Computed values

Compound & Space group & Functional & Bulk elastic modulus [GPa] \\
\hline
ScPtAs & F-43m & DFT (r2SCAN) & 130 \\
Co$_2$CrGe Heusler alloy & - & DFT (r2SCAN) & 222 \\
cubic Co$_4$SnSb$_{12}$ & Im$\bar{3}$ & DFT (r2SCAN) & 91 \\
monoclinic NaYGaSbO$_6$ & Pc & r2SCAN+rVV10 & 177 \\